formula	space group	theory	bulk modulus [GPa]
BaCoCuP2	I-4m2	hybrid DFT (HSE06)	74